- Ta3HfW2 (P4/mmm): HSE12 density of states within about 0.2 eV of the Fermi energy 0.756 states/eV per atom